Cu2Ga2Se3S (C2, #5), gap: HSE06, wavelength: 589, thickness: 500 / an independent-particle absorption spectrum (r2SCAN+rVV10, shifted to HSE06's gap) / calculated energy of the absorption threshold above the fundamental gap: 0.11 eV / index of refraction n for 589 nm light: 3.10 / 589 nm birefringence: 0.062
HfSnO4 (P2/c) / DD-r2SCANH with spin-orbit coupling / Eg^dir − Eg (DD-r2SCANH): 0.04 eV
hexagonal delafossite YCuO2, temperature: 300, mass of: Y, mass: 175.0 / Boltzmann equation in r2SCAN, with Y's mass set to 175 / r2SCAN Boltzmann-transport lattice thermal conductivity κ_lat at room temperature, averaged over x, y and z, with the mass of one element artificially changed: 20.06 W/m-K / largest principal value of the r2SCAN BTE lattice thermal conductivity tensor at room temperature with the mass of one element artificially altered: 21.08 W/m-K / κ_lat along the lowest-conductivity axis (T = 300 K, BTE, r²SCAN, mass of one atomic species changed): 19.54 W/m-K / κ_lat anisotropy ratio (max/min) at room temperature from the r2SCAN phonon BTE with mass substitution on a single element: 1.08 / mean phonon thermal conductivity of the isotopically pure crystal at room temperature from the Boltzmann transport equation in r2SCAN, with the mass of one element altered: 20.25 W/m-K / average frequency-normalised phonon broadening at room temperature from Boltzmann transport in r2SCAN with a modified mass for one element: 1.61 %
(H3O)2TiF6 (P4_12_12, #92), (110)-oriented surface / r2SCAN+rVV10 / surface energy: 0.21 J/m^2
AgIn3As2Te2 (P-4m2, #115) / DFT-r2SCAN / cell volume per atom: 31.2 Å³ per atom
SrCuO2(O2) (P-1, #2) / r2SCAN+U / largest atomic magnetic moment: 0.30 μB / saturation magnetization: 0.00 T / energy advantage of parallel spin alignment over the best alternative arrangement: -34 meV per magnetic atom
chalcopyrite BeSnP2, (102)-oriented surface / DFT-r2SCAN / surface energy: 1.04 J/m^2
SrP3 (C2/m, #12) / perturbation theory (r2SCAN) / electronic dielectric constant supplied to AMSET: 9.6